Simulation summary

r²SCAN-L gives CaScSb (#139) (remark: doubtful: it includes the strain energy of another functional's geometry) an E_f of -0.9 eV atom⁻¹.

v2-sregTM gives the Al(Ni) (q = 0) defect in MgPtNiAl (#216) (32-atom supercell) a DOS within ~0.4 eV of E_F of 0.442 states/eV per atom.

DFT-PBEsol predicts that the Au(Sr) (q = 0) defect (14-fold site) in Sr4Au2N (#139) (35-atom supercell) has a DOS within ~0.4 eV of E_F of 0.491 states/eV per atom.

DFT-HSE06 gives Hg4Si3GeS4 (#8) (remark: doubtful: it includes the strain energy of another functional's geometry) an E_mix (ref. HgGeS and HgSiS, both Pmn21) of 2.656 meV per atom.

DFT-r2SCAN predicts that the O(i) (q = 0) defect in BaH2O7Br2 (#15) (24-atom supercell) has a maximum host-atom displacement Δr_max of 0.824 Å.

r²SCAN+D3(BJ) gives an isolated sheet of GeSSe (#25) (layer count 1) an E_f of -0.3 eV atom⁻¹.

DFT-r2SCAN gives V11Fe (Immm) a DOS within ~0.4 eV of E_F of 1.315 states/eV per atom.

DFT (LDA) gives HfZrTaSe6 (#8) a DOS within ~0.4 eV of E_F of 0.365 states/eV per atom.

DFT-r2SCAN predicts that the Va(Pt) (q = 0) defect (site 3 of 4) in V2Pt9Ag (#123) (24-atom supercell) (remark: doubtful) has a net spin magnetisation per cell of 3.15 μB.

DFT-r2SCAN predicts that the (0 1 0) facet of NbWMo4 (#35) (film 11.2 angstroms in thickness) has a computed E_gap of 0.0 eV.

DFT (LDA) gives HfZr4Ag (#123) a DOS within ~0.2 eV of E_F of 1.142 states/eV per atom.

DFT-HSE06 predicts that the (0001) facet of Au6GeBi2 (#164) (film 12.3 angstroms in thickness) (remark: doubtful: it includes the strain energy of another functional's geometry) has a surface energy per unit area of 0.5 J/m2.